formula & symmetry & case & functional & atomic volume [Å³/atom] \\
\hline
Ag$_{2}$InSnSb$_{2}$ & R3m & -2.25% uniaxial strain along [0001] & HSEsol & 24.7 \\